Crystal & Space group & System & Method & Remark & Result \\
\hline
(11-20) Al$_{3}$AgNi$_{2}$ surface & P3m1, #156 & 5.6 Å film & r²SCAN & - & mean distance to the nearest neighbour 2.394 Å; distance between the film's outermost nuclei 4.315 Å; shortest distance between two atoms 2.284 Å \\
(110) CuSbS$_{2}$ surface & C2/c, #15 & 14.7 Å film & GGA-PBEsol & - & mean distance to the nearest neighbour 2.310 Å; distance between the film's outermost nuclei 12.81 Å; shortest distance between two atoms 2.194 Å \\
(110) CuSrGe surface & I4$_{1}$md, #109 & 4.6 Å film & r²SCAN & - & mean distance to the nearest neighbour 2.516 Å; distance between the film's outermost nuclei 3.585 Å; shortest distance between two atoms 2.279 Å \\
(110) Mn$_{3}$Ta$_{2}$Hf surface & P4/mmm, #123 & 6.5 Å film & r²SCAN & - & mean distance to the nearest neighbour 2.611 Å; distance between the film's outermost nuclei 4.722 Å; shortest distance between two atoms 2.553 Å \\
(001) Co$_{2}$Mn surface & Cmcm, #63 & 9.7 Å film & GGA-PBEsol & doubtful & mean distance to the nearest neighbour 2.375 Å; distance between the film's outermost nuclei 7.803 Å; shortest distance between two atoms 2.357 Å \\
NiCoIr$_{2}$ & - & (100)-cut slab, about 7 Å thick, with Fe for the outermost Co & GGA-PBEsol & - & mean distance to the nearest neighbour 2.510 Å; height between the outermost atoms 5.516 Å; distance from a replaced site to the nearest atom of the rest of the film 2.547 Å \\
(110) LaPSe surface & Pnma, #62 & 10.3 Å film & r²SCAN & - & mean distance to the nearest neighbour 2.669 Å; distance between the film's outermost nuclei 10.54 Å; shortest distance between two atoms 2.192 Å \\
(110) Al$_{4}$Cu$_{3}$Mn surface & P4/mmm, #123 & 10.3 Å film & r²SCAN & - & mean distance to the nearest neighbour 2.544 Å; distance between the film's outermost nuclei 8.399 Å; shortest distance between two atoms 2.489 Å \\
(11-20) Rh$_{2}$Ir$_{7}$ surface & P-31m, #162 & 9.4 Å film & r²SCAN & - & mean distance to the nearest neighbour 2.633 Å; distance between the film's outermost nuclei 8.290 Å; shortest distance between two atoms 2.607 Å \\
(10-10) CuAuPt$_{2}$ surface & R-3m, #166 & 8.0 Å film & r²SCAN & - & mean distance to the nearest neighbour 2.618 Å; distance between the film's outermost nuclei 7.378 Å; shortest distance between two atoms 2.464 Å \\
(001) Al$_{7}$Ag$_{4}$ surface & C2/m, #12 & 6.6 Å film & r²SCAN & - & mean distance to the nearest neighbour 2.747 Å; distance between the film's outermost nuclei 5.696 Å; shortest distance between two atoms 2.703 Å \\
(100) CeOBiS$_{2}$ surface & P4/nmm, #129 & 8.0 Å film & GGA-PBEsol & - & mean distance to the nearest neighbour 2.456 Å; distance between the film's outermost nuclei 6.287 Å; shortest distance between two atoms 2.178 Å \\
CdSn4Se5 & I4/m & (100) surface, 18.6 Å film & r²SCAN & - & mean distance to the nearest neighbour 2.738 Å; distance between the film's outermost nuclei 18.53 Å; shortest distance between two atoms 2.652 Å \\
(100) PdNb$_{2}$Si$_{2}$ surface & P4/mbm, #127 & 9.6 Å film & r²SCAN & - & mean distance to the nearest neighbour 2.467 Å; distance between the film's outermost nuclei 8.249 Å; shortest distance between two atoms 2.326 Å \\
(010) AuPtCa$_{2}$ surface & Amm2, #38 & 7.8 Å film & r²SCAN & - & mean distance to the nearest neighbour 2.823 Å; distance between the film's outermost nuclei 5.881 Å; shortest distance between two atoms 2.757 Å \\
(101) NiRb$_{2}$Br$_{4}$Cl$_{2}$ surface & I4/mmm, #139 & 11.6 Å film & r²SCAN & - & mean distance to the nearest neighbour 2.576 Å; distance between the film's outermost nuclei 8.749 Å; shortest distance between two atoms 2.226 Å \\